r²SCAN+rVV10 gives a short-circuited TiN(111)/ZrO$_2$(001)/TiN(111) capacitor with a polar Pca2_1 film and Ti-terminated electrodes (8 cation planes thick, rock-salt TiN strained to fit the film, abrupt single-domain model, polarization counted from cubic fluorite, polarized from bottom to top, with one O moved from the film's outermost layer into the electrode at the bottom interface, one per 80 Å², neutral cell, planes counted from the interface that the polarization points away from) (remark: not checked against measurements; an electrode reconstructed; the defect may be spread over several sites) a density of states at the Fermi level in cation plane 7 of 0.091 per eV per cation and a density of states at the Fermi level in cation plane 8 of 0.34 per eV per cation. HSE06 predicts that an oxygen-for-nitrogen substitution (ON) in wurtzite AlN (net spin 0 μB at charge +1 and 1 μB at charge 0) (remark: one charge is never the lowest (negative U); such values missed their lab check) has a relaxation energy (charge +1, from the geometry of charge 0) of 1.57 eV, a Huang Rhys factor (charge +1, from the geometry of charge 0) of 26, an effective phonon energy (charge +1, along the +1/0 configuration coordinate) of 55 meV, an effective phonon energy (charge 0, along the +1/0 configuration coordinate) of 51 meV and an emission width at 0 K (hole capture at charge 0) of 0.76 eV. HSE06 gives Te on Si's site next to Te on Si's site in diamond cubic Si in Fd-3m (charge +1, spin 1/2, about C3v symmetry, nucleus: Te with 3 Si at 2.57 Å, part of the defect, 4.18 Å from the atom with the most spin) (remark: probably depends on the cell's size; the isotropic part lacks core polarization; in a test radical the isotropic part was over 25% off the all-electron value) a principal ¹²⁵Te hyperfine value (smallest in size) of -206 MHz, a principal ¹²⁵Te hyperfine value (middle in size) of -206 MHz and a principal ¹²⁵Te hyperfine value (largest in size) of -234 MHz. r²SCAN ΔSCF gives a scandium-for-hafnium substitution complexed with copper in an interstitial position (Sc$_{\mathrm{Hf}}$–Cu$_{\mathrm{i}}$) in m-HfO$_2$ (charge +2, atom: O with 1 Cu at 1.82 Å, 2 Hf at 2.16 to 2.22 Å and 1 Sc at 2.23 Å, 1.8 Å from the defect) (remark: such values missed their lab check; less sure, as charge may have moved towards the hole) a core-level O 1s binding-energy shift (relative to the same site in the perfect crystal) of 1.05 eV, a core-level O 1s binding-energy shift (relative to the mean over O's sites in the perfect crystal) of 0.81 eV and a final-state (screening) part of the O 1s shift (relative to the same site in the perfect crystal) of -0.57 eV. r²SCAN+rVV10 gives a 4-layer stack of GaS in AbbA CaaC AccA CaaC stacking (sites lettered from the bottom, anions in capitals) a spacing between the facing atomic planes of layers 1 and 2 (from the bottom) of 3.184 Å, a spacing between the facing atomic planes of layers 2 and 3 (from the bottom) of 3.202 Å and a spacing between the facing atomic planes of layers 3 and 4 (from the bottom) of 3.208 Å. transition-state theory on r²SCAN+rVV10 predicts that the reaction Si-O + H2 → Si-H + H-O of one molecule with one Si-O bond in non-crystalline Al$_2$SiO$_5$ (at one 1.57 Å bond picked for a low transition state, with the attacked Si bonded to 4 O, and the leaving O to 1 Si and 1 Al at an angle of 121° to the bond) (remark: not checked against measurements; a learned potential made the glass; other bonds change too; the attacked bond doesn't fully break; no tunnelling or back reaction) has a log10 of the prefactor in s⁻¹ (including the zero-point term, 25 °C) of 12.4, a log10 of the prefactor in s⁻¹ (including the zero-point term, 400 °C) of 12.2 and a log10 of the prefactor in s⁻¹ (including the zero-point term, 900 °C) of 12.1. transition-state theory on r²SCAN+rVV10 gives the reaction Na-O + NH3 → Na-NH2 + H-O of one molecule with one Na-O bond in non-crystalline Na$_2$Si$_2$O$_5$ (at one 2.27 Å bond picked for a low transition state, with the attacked Na bonded to 4 O, and the leaving O to 1 Si and 3 Na at angles of 88°, 120° and 139° to the bond) (remark: not checked against measurements; a learned potential made the glass; other bonds change too; may be several orders of magnitude too high; the search is unsure in glasses with a metal; rough, as the saddle's unstable mode wasn't resolved; a higher saddle may lie on the way; no tunnelling or back reaction) a log10 of the rate constant in s⁻¹ (once the molecule is beside the bond, 25 °C) of -6.5. rev-vdW-DF2//r²SCAN+rVV10 gives the reaction O-Mg(C5H5)* + O3 → O-Mg(C5H5O3)* (oxidant's insertion; following O-H* + MgCp2 → O-Mg(C5H5)* + CpH; the grafted Mg is bonded to one O and one OH of the surface) on α-cristobalite SiO2(101) with 4.9 single silanols per nm² (1.63 nm² cell) (remark: not checked against measurements) an adsorption energy before reaction (negative if bound) of -0.27 eV and a reaction energy (from the separated reactants to the product, at the best site found) of -1.35 eV. harmonic transition-state theory on RPBE//rev-vdW-DF2 gives the elementary step CoH(PF$_3$)$_4$* → Co(PF$_3$)$_4$* + H* over Co/Si-terminated CoSi(100) with 20.5 Co adatoms per nm² (1.56 nm² cell) (remark: may be too fast, as any rise to the separated fragments isn't counted) a log10 of the reaction probability per collision from the gas (300 °C) of -15.4. r²SCAN+rVV10 on rescaled r²SCAN geometries predicts that sulfur in an interstitial position (S$_{\mathrm{i}}$) in Ti$_5$Si$_3$ in P6$_3$/mcm, hexagonal (under 1 bar each of H2S and H2, if no compound forms) (remark: not checked against measurements; beyond the dilute limit, so only a formal value) has a log10 of the solubility in S atoms per host atom (100 °C) of 39.3, a log10 of the solubility in S atoms per host atom (400 °C) of 20.2 and a log10 of the solubility in S atoms per host atom (800 °C) of 11.4. rev-vdW-DF2 predicts that a single Mg atom adsorbed on clean ZrN(100) (remark: the same calculation in r2SCAN+rVV10 missed its lab check on barriers; the program warned about an electronic state) has a hopping diffusion barrier in the easiest direction of 0.361 eV. GGA-PBEsol gives As in place of Si at the coincident-lattice interface between the Si-terminated (111) face of CoSi$_2$ and the N-terminated (000$\bar{1}$) face of wurtzite AlN (one solute atom per 1.10 nm², matched at 9:13 surface cells, rotated by 13.9°, AlN strained by 0.7% and 0.7%) (remark: the same calculation in r2SCAN missed its lab check; an idealized interface, with no sites tried inside the AlN; the conductor would break within itself first) a Rice-Wang change in the work of separation per solute atom (negative if embrittling) (solute on the CoSi2 fracture surface) of -0.94 eV. LC-ωPBE-D3(BJ)/SMD//B3LYP-D4 predicts that the rupture of the Si–N bond of Si(NH$_2$)(OH)$_2$-NHSiH$_3$ (a molecular model of silicon nitride) by the OH⁻ anion together with the N(CH$_3$)$_4$⁺ cation in water (3 further explicit waters, etchant at 1 mol/L, its parts already together, associative path) (remark: this method missed its lab check) has a Gibbs energy of the reactant complex relative to the separated reactants (25 °C) of -8.9 kJ/mol, a Gibbs energy of the first transition state relative to the separated reactants (Si-O forms and H transfer, 25 °C) of 43.2 kJ/mol, a Gibbs energy of the first intermediate relative to the separated reactants (adduct, 25 °C) of 14.7 kJ/mol, a Gibbs energy of the second transition state relative to the separated reactants (2 H transfers, 25 °C) of 27.6 kJ/mol, a Gibbs energy of the second intermediate relative to the separated reactants (adduct, 25 °C) of -10.8 kJ/mol and a Gibbs energy of the third transition state relative to the separated reactants (Si-N breaks and 2 H transfers, 25 °C) of 51.0 kJ/mol. DD-PBE0 on HSE06 geometries gives a gallium-for-silicon substitution complexed with an oxygen-for-carbon substitution (GaSi–OC) in 4H-SiC (4H polytype, charge 0, spin 1/2, on the hexagonal site of Si and the quasi-cubic site of C, about C1 symmetry, nucleus: C with 4 Si at 1.88 to 1.89 Å, 4.58 Å from the atom with the most spin) an isotropic ¹³C hyperfine coupling a of 30.1 MHz, an axial ¹³C hyperfine coupling b (A∥ = a + 2b) of 1.25 MHz and a net spin on the atom (in its Voronoi cell) of 0.017 electrons. optB86b-vdW gives an antiparallel bilayer of GaSe-type InTe sliding from AbbA BaaB to AbbA CbbC stacking (sites lettered from the bottom, anions in capitals) (remark: not checked against measurements; sensitive to the choice of valence shells) an interlayer binding energy (in AbbA CbbC stacking) of 18.59 meV/Å², a sliding barrier (out of AbbA CbbC stacking) of 31.10 meV per unit cell, a sliding barrier per area (out of AbbA CbbC stacking) of 1.934 meV/Å², a sliding barrier (out of AbbA BaaB stacking) of 20.72 meV per unit cell and a peak interlayer shear stress (out of AbbA CbbC stacking) of 394 MPa. TASK on r²SCAN+rVV10 geometries gives ferroelectric t-PbTiO$_3$(001) (P4mm) between (001)-oriented silver plates with no voltage across them (16 cation planes thick, ending in TiO2 below and PbO above, fcc Ag strained to fit the film, abrupt single-domain model, polarized toward the top interface, reached by spontaneous reversal from the opposite polarity) (remark: the same calculation in HSE06 missed its lab check; the electrode is strained by up to 5.0%; sensitive to the k-mesh; a band edge is near the Fermi level in r2SCAN+rVV10, so carriers may spill into the film) an electron barrier (interface that the polarization points away from) of 1.23 eV, an electron barrier (interface that the polarization points toward) of 0.16 eV, a hole barrier (interface that the polarization points away from) of 1.27 eV and a hole barrier (interface that the polarization points toward) of 2.34 eV. r²SCAN+rVV10 gives orthorhombic antipolar Hf$_{0.5}$Zr$_{0.5}$O$_2$ (space group No. 61, Pbca) containing calcium on 3.12% and tantalum on 6.25% of its cation sites (stress-free, one quasi-random Zr15Hf14Ta2CaO64 cell) (remark: not checked against measurements) an energy relative to the polar Pca21 phase of -17.4 meV per formula unit. ωB97X-D3(BJ) predicts that the ReCl$_4$I···SiH$_2$ClI product complex formed by gas-phase ligand exchange between ReCl$_5$ and SiH$_2$I$_2$ (triplet) has a Re-Cl distance (bond that the reaction breaks) of 4.28 Å, a Re-Cl Mayer bond order (bond that the reaction breaks) of 0.00, a Si-I distance (bond that the reaction breaks) of 3.87 Å, a Si-I Mayer bond order (bond that the reaction breaks) of 0.00, a Re-I distance (bond that the reaction forms) of 2.51 Å and a Re-I Mayer bond order (bond that the reaction forms) of 1.29. harmonic transition-state theory on rev-vdW-DF2 predicts that the reaction HI* → H* + I* on Ru(0001) precovered with 1.3 cod per nm² (1.59 nm² cell, cod: 1,5-cyclooctadiene) (remark: this method missed its lab check on clean surfaces' barriers; the saddle is mainly another motion than the bond's breaking) has a log10 of the forward rate constant in s⁻¹ (200 °C) of 11.2, a log10 of the forward rate constant in s⁻¹ (300 °C) of 11.5, a log10 of the forward rate constant in s⁻¹ (400 °C) of 11.8 and a log10 of the backward rate constant in s⁻¹ (300 °C, per site at unit coverages) of -8.4. r²SCAN predicts that a Ga atom (bonded to 4 O; 3.68 Å from the defect) at interstitial H (charge +1; as a hydroxyl; nearest metals In at 2.5 Å, In at 2.7 Å, Ga at 2.7 Å, In at 2.7 Å and In at 2.9 Å) in indium gallium oxide (amorphous, 2 In per 1 Ga) (remark: such values missed their lab check; a learned potential made the glass) has a quadrupole coupling C_Q of ⁷¹Ga of 23.9 MHz and a field-gradient asymmetry η of 0.57. GGA-PBEsol gives a single Mo adatom at a close-packed step on the Ag(100) surface (remark: the same calculation in r2SCAN+rVV10 missed its lab check on barriers; the adatom is metastable, as it's lower once it enters or rearranges the surface) a hopping barrier on the upper terrace of 0.603 eV, a hopping barrier along the step's foot of 0.391 eV, a barrier for descending the step by a hop, from its upper edge of 0.900 eV, a Ehrlich-Schwoebel barrier by a hop (descent saddle less terrace saddle) of 0.345 eV, a barrier for descending the step by exchange, from its upper edge of 0.398 eV and a Ehrlich-Schwoebel barrier by exchange (descent saddle less terrace saddle) of -0.157 eV. RPBE-D3//r²SCAN+rVV10 predicts that Pt(MeCp)Me3 adsorbed on bare β-Si3N4(0001) (coverage 0.67 per nm², intact) (remark: not checked against measurements; partly dissociated, with a bond stretched by over 18%; the surface is metastable, as it has a lower form; at best metastable, as a reacted form is lower in r2SCAN+rVV10) has an adsorption energy (negative if bound) of -2.13 eV. RPBE ΔSCF on r²SCAN+rVV10 geometries predicts that an O atom (bonded to C) of intact adsorbed Co(CO)3(NO) on adsorbate-free Mo (110) facet (coverage 0.89 per nm²) (remark: not checked against measurements; a charge-transfer final state, so the main line may lie higher) has a core-level O 1s binding-energy shift (relative to O bonded to C in gaseous Co(CO)3(NO), after adding the adsorbate-free surface's work function) of -3.04 eV. ωB97M-V//ωB97X-D3(BJ) predicts that the reaction NbCl$_5$(C$_2$H$_4$)(g) + e⁻ → NbCl$_5$⁺(g) + C$_2$H$_4$(g) + 2e⁻ (remark: not checked against measurements) has a thermochemical threshold energy at 0 K of 10.45 eV.